Simulation summary

Compound & System & Theory & Remark & Result \\
\hline
an adatom of Sb on free-standing monolayer 1T-ZrSe2 & - & rev-vdW-DF2 & depends on the cell's size; a carrier spreads over the cell; its spin or shape changed in this method; such values missed their lab check & (0/−) charge transition level above the VBM 0.67 eV; (0/−) charge transition level below the CBM -0.21 eV; ε(0/-1) − E_vac -5.09 eV \\
Au substituting for Te in free-standing monolayer 2H-MoTe2 & - & r2SCAN+rVV10 + spin-orbit coupling & such values missed their lab check & (+/0) charge transition level above the VBM 0.17 eV; (+/0) charge transition level below the CBM 0.86 eV; ε(+1/0) − E_vac -4.77 eV; (0/−) charge transition level above the VBM 0.80 eV; (0/−) charge transition level below the CBM 0.24 eV; ε(0/-1) − E_vac -4.14 eV \\
single Pd adatom on a freestanding 1T-HfS2 monolayer & - & dielectric-dependent range-separated hybrid r2SCAN & such values missed their lab check & (+/0) charge transition level above the VBM 0.58 eV; (+/0) charge transition level below the CBM 2.48 eV; ε(+1/0) − E_vac -6.92 eV \\
c-Si & N–Sn defect pair (N_i–Sn_Si), lowest formation energy configuration for each q & HSE06 hybrid DFT & - & (+/0) charge transition level above the VBM 0.62 eV; pressure coefficient of the (+1/0) charge transition level with respect to the valence band edge -6 meV/GPa; pressure coefficient of EC − ε(+1/0) -12 meV/GPa \\